First-principles data

the reaction CH3C* → CH3* + C* on Mo(321); rev-vdW-DF2 (remark: this method missed its lab check); reaction barrier measured from the adsorbed reactant 1.11 eV
WS2/CuGaP2Se6 heterostructure (monolayer on polar monolayer), (2×2)/(1×1) heterostructure, polar layer lattice-matched by strain and polarized away from the WS2 on its Cu-free face; optB86b-vdW (remark: not checked against measurements); Eb 20.03 meV/Å²; van der Waals gap (distance between facing atomic planes) 3.360 Å; electrostatic potential step ΔV (upper minus lower vacuum) -0.346 V
amorphous In2O3, In atom (bonded to 5 O at 2.08 to 2.24 Å) (the lower in coupling of 2 such), defect-free, quenched sample 3; LAK on r2SCAN geometries (remark: such values missed their lab check, which had only other elements; a learned potential made the glass); ¹¹⁵In nuclear quadrupole coupling constant (C_Q) 95 MHz
gas-phase reaction MoH6 → MoH5 + H; a collision-limit estimate on r2SCAN-D4//PBE0-D3(BJ) (remark: not checked against measurements); maximum possible log10 k∞ at 200 °C, k∞ in s⁻¹ -10.5; maximum possible log10 k∞ at 300 °C, k∞ in s⁻¹ -5.6; maximum possible log10 k∞ at 400 °C, k∞ in s⁻¹ -2.2
Ge substituted at the Ta position in non-crystalline Ta4N5, averaged over the different sites; r²SCAN (remark: not checked against measurements; a learned potential made the glass); substitution energy with bulk Ge and bulk Ta as reference states 2.76 eV
cleavage of the Si–N bond by aqueous OH⁻ in the Si(CH3)(OH)2-NHSiH3 cluster model of SiCN, 3 additional explicit H₂O, etchant at 1 mol L⁻¹, associative reaction path; DLPNO-CCSD(T)/CBS//B3LYP-D4 plus ωB97M-V/SMD solvation (remark: this method missed its lab check; the change with temperature is unreliable; ωB97M-V's Si-N barriers are far below those from measured etch rates); lg(k/s⁻¹) per bond from Eyring theory at 80 °C and c(etchant) = 1 mol/L 0.6
N-doped SiGe (F-43m, 6.25% of Si sites substituted, 1.5×10²¹ cm⁻³), atomically ordered alloy, neutral dopants on a regular lattice, r2SCAN cell of the dopant-free crystal, SOC off; LAK on r2SCAN geometries (remark: not checked against measurements); supercell magnetic moment per dopant atom 0.36 Bohr magnetons; local spin moment m_N 0.01 Bohr magnetons; moment carried by the atoms neighbouring nitrogen 0.11 Bohr magnetons
the gas-phase reaction Sc(Me-amd)Cp2 → ScCp2 + Me-amd, Me-amd: N,N'-dimethylacetamidinate; r2SCAN-D4//PBE0-D3(BJ) (remark: not checked against measurements); ΔH_298K of reaction 421.4 kJ/mol
unsupported 8-cation-layer (101) slab cleaved from ferroelectric o-Hf0.5Zr0.5O2 (Pca21), c as the polar axis, Hf and Zr alternating plane by plane, 37 Å² slab cell carrying 1 added F⁻ on its positive face and the same number of added H⁺ on its negative face; r2SCAN+rVV10 (remark: not checked against measurements; sensitive to the arrangement of H; the k-mesh can miss a band edge); ionization energy I at the face with positive polarization charge 6.92 eV; ionization potential of the negatively polarized surface 6.08 eV; EA of the positively polarized surface 2.57 eV; electron affinity E_vac − EC on the side with negative bound polarization charge 1.73 eV; computed Eg (counting any surface states) 4.3 eV
fcc Ir(110) with a single O adatom per supercell, 125 Å² surface supercell; r2SCAN + Boltzmann transport (remark: this method missed its lab check); non-specularity 1 − p of electron scattering (0 if specular) 0.575; resistivity increase due to surface scattering times film thickness, per surface, for thick films, averaged over the direction of current flow 4.01 μΩ cm nm; excess resistivity × film thickness per surface, thick-film limit, for current flow along [1-10] 3.13 μΩ cm nm; excess resistivity × film thickness per surface, thick-film limit, for current flow along [001] 4.90 μΩ cm nm; diffuse scattering cross section per defect 12.2 Å²; increase in ρt over the clean surface, normalized to 1 defect per nm² 0.85 μΩ cm nm
decomposition of adsorbed CH2CO to adsorbed CH2 and adsorbed CO on the Ru(10-11) surface; optB88-vdW//rev-vdW-DF2 (remark: not checked against measurements); reaction energy with each species adsorbed separately -0.41 eV
fluorinated monoclinic HfO2(001), with 7.6 bridging F per nm², recoil ejection of Hf from the surface, kick along the outward normal to the Hf atom, which has 4 Hf-O and 2 Hf-F bonds to the surface and lies 1.13 Å below the highest atom, 1.06 nm² cell at 0 K, one trajectory after a recoil of 17.35 eV; r2SCAN molecular dynamics (remark: may be off, as the trajectory didn't conserve energy well); elevation of Hf relative to its starting height at an elapsed time of 138.08 fs 3.51 Å; elevation of Hf relative to its starting height at an elapsed time of 181.38 fs 4.01 Å; elevation of Hf relative to its starting height at an elapsed time of 225.27 fs 4.52 Å; elevation of Hf relative to its starting height at an elapsed time of 278.78 fs 5.01 Å; elevation of Hf relative to its starting height at an elapsed time of 330.17 fs 5.52 Å; elevation of Hf relative to its starting height at an elapsed time of 371.67 fs 6.03 Å
anatase TiO2, Bi_Ti, lowest-energy configuration for each charge state; r²SCAN (remark: not checked against measurements); lowest principal value of the defect elastic dipole, q = -1, Fermi energy at the valence-band maximum (expansion positive) 22.8 eV; middle of the three eigenvalues of the elastic dipole P, charge state q = -1, Fermi level pinned at the VBM, P > 0 for expansion 26.7 eV; maximum principal elastic dipole, charge -1, EF − E_VBM = 0 (positive for expansion) 26.7 eV
oxidative addition reaction Ir(CH2CHCH2)(CO)2 + HCl → IrH(CH2CHCH2)Cl(CO)2 in the gas phase; transition-state theory with Eckart tunneling on PW6B95-D3(BJ)//ωB97X-D3(BJ) (remark: the same calculation in ωB97M-V missed its lab check on rates; may be far slower at low pressure); log10 of the high-pressure-limit rate constant (cm³ molecule⁻¹ s⁻¹) at 100 °C -19.6; log10 of the high-pressure-limit rate constant (cm³ molecule⁻¹ s⁻¹) at 200 °C -18.3; log10 of the high-pressure-limit rate constant (cm³ molecule⁻¹ s⁻¹) at 300 °C -17.3; log10 of the high-pressure-limit rate constant (cm³ molecule⁻¹ s⁻¹) at 400 °C -16.7
gaseous WSF, name: fluorosulfidotungsten; ωB97M-V//ωB97X-D3(BJ) (remark: not checked against measurements; a ground state's spin is unsure); AEA 2.15 eV; negative-ion vertical detachment energy 2.27 eV
Hacac* → acac* + H* on the Rh(111) surface, Hacac: acetylacetone (enol), acac: acetylacetonate; rev-vdW-DF2; O-H bond length in the transition state (breaking bond) 1.39 Å; magnitude of the imaginary frequency at the transition state in the rigid-slab approximation 1100 cm-1; Q_ads^TS (Bader, net) -0.57 e; change in forward activation energy on including zero-point energy -0.19 eV
SiO2 (P3_121), α-quartz structure, uniaxial tension along [2-1-10], all other stress components relaxed; HSE06 on r2SCAN geometries (remark: past the first instability in r2SCAN; on a coarse k-mesh that may miss the band edges); band gap at the r2SCAN maximum stress 3.61 eV
reaction Mo((CH3)3CN)2(N(CH3)2)2(NH)* → Mo((CH3)3CN)2(N(CH3)2)(NH)* + N(CH3)2* on Mo/N-terminated β-Mo2N(001); harmonic transition-state theory on optB88-vdW//rev-vdW-DF2 (remark: the same calculation in rev-vdW-DF2 missed its lab check on barriers; the program warned about an electronic state); log10 of the site-normalized backward rate constant in s⁻¹ at unit coverages, 300 °C -5.5
TiN (Fm-3m), (501) surface plane, unreconstructed (100) vicinal; RPBE on rescaled PBEsol geometries (remark: not checked against measurements); surface energy σ 1.3 J/m²
InGaZnO4 (P2/m), Hg_Ga, ordered cations, spin moment of 0 μB in the +1 charge state and 1 μB in the 0 charge state; r²SCAN (remark: one charge would lose its carrier to a band; this method missed its lab check); donor level (+1/0) above Ev -0.13 eV; donor level (+1/0) below Ec 1.92 eV
co-substituted antipolar Pbca-ZrO2 with Ga at a cation fraction of 6.25% and F at an anion fraction of 3.12%, cell and ions relaxed to zero stress, single Zr30Ga2O62F2 SQS cell; r2SCAN+rVV10; average volume per cation 33.43 Å3
gas-phase reaction BiH2(NEt2) → BiH + HNEt2; ωB97M(2)//PBE0-D3(BJ) (remark: not checked against measurements; the products need a change of spin); ΔH‡_298K for a single step 129.5 kJ/mol
diamond cubic Si (Fd-3m), Nb_Si, charge -1, spin 1, about Td symmetry, nucleus: Si with 4 Si at 2.34 to 2.36 Å, 3.89 Å from the atom with the most spin, mean of 12 alike; r2SCAN on HSE06 geometries; local spin population from Voronoi analysis 0.018 electrons
freestanding ZrO2 membrane with (110) faces and 8 cation layers, derived from the monoclinic P21/c polymorph, after replacement of 1 O with 1 NH per 39 Å² on each of the two surfaces; one-shot HSE06 on r2SCAN+rVV10 orbitals and geometries (remark: not checked against measurements; sensitive to the arrangement of H); ionisation energy change ΔIE from the bare film (bulk band-edge reference, two-face average) -0.26 eV